Calculated properties

formula, symmetry, case, functional, remark, result
T-phase (P42/nmc) HfO₂ (101) film with 8 layers of metal ions and vacuum on both sides, -, "indices for (a, b, c) = (3.6, 3.6, 5.2) Å, 4 H₂O(ads) per 45 Å² on each side", r2SCAN+rVV10, not checked against measurements; it may have no barrier to the lower form; only metastable, "spacing between cation layers 1 and 2 (counted from the surface, mean of both faces) 2.965 Å; spacing between cation layers 2 and 3 (counted from the surface, mean of both faces) 2.943 Å; spacing between cation layers 3 and 4 (counted from the surface, mean of both faces) 2.939 Å; spacing between cation layers 4 and 5 (counted from the surface, mean of both faces) 2.937 Å"
Mo (molybdenum), Im3̄m, "I trapped at a vacancy, iodine with 14 Mo in its first coordination shell", DFT-r2SCAN, -, vibrational energy ħω of I in the fixed host (lowest of three modes) 18 meV; vibrational energy ħω of I in the fixed host (middle of three modes) 18 meV; vibrational energy ħω of I in the fixed host (highest of three modes) 18 meV
wurtzite AlN, P63mc, "Be on Al's site next to O on N's site, charge 0, atom: Al with 1 O at 1.84 Å and 3 N at 1.87 to 1.88 Å, 1.8 Å from the defect", DFT-r2SCAN, -, Bader charge of Al (ground state) 2.41 e; change in the Bader charge of Al (from the perfect crystal) 0.01 e
clean β-Si₃N₄(101̄0) surface, -, "N atom (in C6H17HfN3; bonded to 2 C and Hf, and to Si of the surface) of reacted Hf(NMe2)4 (split into C6H17HfN3 (on N and Si), H (on N) and C2H6N (on Si)), at a coverage of 0.76/nm²", r2SCAN ΔSCF on r2SCAN+rVV10 geometries, not checked against measurements; other products may be lower, core-level N 1s binding-energy shift (relative to N bonded to 2 C and Hf in gaseous Hf(NMe2)4) 2.82 eV; initial-state part of the N 1s shift (relative to N bonded to 2 C and Hf in gaseous Hf(NMe2)4) 3.76 eV; final-state (screening) part of the N 1s shift (relative to N bonded to 2 C and Hf in gaseous Hf(NMe2)4) -0.94 eV
Al(001)/P4mm-PbZr₀.₅Ti₀.₅O₃(001)/Al(001) junction in short circuit, -, "16 cation planes thick, ending in (Zr,Ti)O2 below and PbO above, ordered alloy, fcc Al strained to fit the film, abrupt single-domain model, polarized away from the top interface, planes counted from the interface that the polarization points away from", r2SCAN+rVV10, not checked against measurements, mean cation Bader charge in cation plane 1 1.27 e; mean cation Bader charge in cation plane 2 2.44 e; mean cation Bader charge in cation plane 3 1.40 e; mean cation Bader charge in cation plane 4 2.46 e; mean cation Bader charge in cation plane 5 1.40 e; mean cation Bader charge in cation plane 6 2.46 e
InGaZnO₄ in the amorphous state, -, "reaction In-O + NH3 → In-NH2 + H-O of one molecule with one In-O bond, bond length 2.13 Å (representative site), attacked In bonded to 5 O, leaving O bonded to 1 Ga, 2 Zn and 1 In, angles to the bond 110°, 114° and 116°", transition-state theory on r2SCAN+rVV10, "not checked against measurements; a learned potential made the glass; other bonds change too; may be several orders of magnitude too high; the search is unsure in glasses with a metal; rough, as the saddle's unstable mode wasn't resolved; no tunnelling or back reaction", "log10 of the rate per bond in s⁻¹ (in equilibrium with the gas at 1 bar, 25 °C) -28.9"
monoclinic zirconia, -, "Sr replacing Zr next to C replacing O, charge 0, on the O site with 3 Zr at 2.05 to 2.16 Å, atom: Sr with 6 O at 2.29 to 2.56 Å and 1 C at 2.76 Å, part of the defect", DFT-r2SCAN, -, Bader charge of Sr (ground state) 1.59 e
amorphous In-Ga-Zn oxide (In:Ga:Zn = 3:2:1), -, "Ga atom (bonded to 5 O at 1.82 to 2.07 Å), defect-free, quenched sample 8", LAK on r2SCAN geometries, such values missed their lab check; a learned potential made the glass, quadrupole coupling C_Q of ⁷¹Ga -17.5 MHz
4H-silicon carbide, P6₃mc, "Mg replacing Si next to B replacing C, on the quasi-cubic site of C and the quasi-cubic site of Si, net spin 1 μB at charge -2 and 0 μB at charge -3", HISS + one-dimensional multiphonon theory with HSE06 coupling, "the pair isn't bound at some charges; such values missed their lab check badly, and real capture can be far faster", direct multiphonon capture cross-section at 300 K (electron capture at charge -2) 7.5e-20 cm²
clean Cu(111), -, "one impact of a neutral 25 eV F atom, normal incidence, impact line 0.71 Å from one top Cu atom and 1.90 Å from another top Cu atom, slab at 0 K", RPBE molecular dynamics, "not checked against measurements; one trajectory, not a mean", kinetic energy of the reflected F 7.01 eV; share of its energy that the reflected F keeps 28.0 %
"H-doped In₂O₃ (Ia-3, 4.8×10²⁰ cm⁻³, 1.04% of O sites substituted)", -, "neutral dopants on a regular lattice, r2SCAN cell of the dopant-free crystal, SOC off", DFT-r2SCAN, the same calculation in HSE06 missed its lab check, calculated change in the band gap on doping (between the host-like band edges) 0.117 eV
the gas-phase abstraction Cu(hfac)(cod) + OH → Cu(cyclo[CH2CH2CHCHCH2CHCHCH])(hfac) + H2O, -, "cod: 1,5-cyclooctadiene, hfac: hexafluoroacetylacetonate", ωB97M-V//ωB97X-D3(BJ), this method missed its lab check on transition metals' reaction enthalpies, reaction enthalpy at 298 K -127.9 kJ/mol; Gibbs energy of reaction at 100 °C and 1 bar -133.2 kJ/mol; Gibbs energy of reaction at 200 °C and 1 bar -134.6 kJ/mol; Gibbs energy of reaction at 300 °C and 1 bar -136.1 kJ/mol; Gibbs energy of reaction at 400 °C and 1 bar -137.5 kJ/mol